{"compound": "CsSeF6", "space_group": "R-3m, rhombohedral", "method": "DFT (r2SCAN)", "electrons per atom (filled shells, Cs 5p)": 6.0, "band centre from the valence band top (filled shells, Cs 5p) [eV]": -6.25, "electrons per atom (filled shells, Se 4p)": 1.4, "band centre from the valence band top (filled shells, Se 4p) [eV]": -7.84, "electrons per atom (filled shells, F 2p)": 5.4, "band centre from the valence band top (filled shells, F 2p) [eV]": -4.35}
{"compound": "La6AsP2Te3", "space_group": "C2/m", "method": "r²SCAN+rVV10", "electrons per atom (filled shells, La 5d)": 2.0, "electrons per atom (filled shells, La 4f)": 0.2, "band centre from the Fermi level (filled shells, La 4f) [eV]": -2.28, "electrons per atom (filled shells, As 4s)": 1.5, "band centre from the Fermi level (filled shells, As 4s) [eV]": -10.52, "electrons per atom (filled shells, As 4p)": 3.8}
{"compound": "LuBe13", "space_group": "Fm-3c, cubic", "method": "DFT (r2SCAN)", "electrons per atom (filled shells, Lu 5d)": 2.1, "band centre from the Fermi level (filled shells, Lu 5d) [eV]": -2.63, "electrons per atom (filled shells, Lu 4f)": 14, "band centre from the Fermi level (filled shells, Lu 4f) [eV]": -4.51}
{"compound": "AcNiZn", "space_group": "P-6m2", "method": "DFT (r2SCAN)", "electrons per atom (filled shells, Zn 3d)": 9.9, "band centre from the Fermi level (filled shells, Zn 3d) [eV]": -7.43}
{"compound": "Cs3Cd2GeCl9", "space_group": "P-3m1, trigonal", "method": "r²SCAN+rVV10", "electrons per atom (filled shells, Ge 4p)": 1.5, "electrons per atom (filled shells, Cl 3p)": 5.7, "band centre from the valence band top (filled shells, Cl 3p) [eV]": -2.48}
{"compound": "CaLa2RuO6", "space_group": "P21/c, monoclinic", "method": "DFT (r2SCAN)", "electrons per atom (filled shells, La 5d)": 1.2, "band centre from the valence band top (filled shells, La 5d) [eV]": -4.26, "electrons per atom (filled shells, La 4f)": 0.2, "band centre from the valence band top (filled shells, La 4f) [eV]": -3.31, "electrons per atom (filled shells, Ru 4d)": 5.8, "band centre from the valence band top (filled shells, Ru 4d) [eV]": -3.95}
{"compound": "CaLa2Ag2Al7", "space_group": "R-3m, rhombohedral", "method": "DFT (r2SCAN)", "electrons per atom (filled shells, La 5d)": 2.4, "band centre from the Fermi level (filled shells, La 5d) [eV]": -1.99, "electrons per atom (filled shells, La 4f)": 0.2, "band centre from the Fermi level (filled shells, La 4f) [eV]": -1.31, "electrons per atom (filled shells, Ag 4d)": 9.8, "band centre from the Fermi level (filled shells, Ag 4d) [eV]": -5.62}
{"compound": "β-NaOH·4H2O", "method": "r²SCAN+rVV10", "electrons per atom (filled shells, O 2p)": 5.1, "band centre from the valence band top (filled shells, O 2p) [eV]": -2.70, "electrons per atom (filled shells, H 1s)": 0.4, "band centre from the valence band top (filled shells, H 1s) [eV]": -5.98}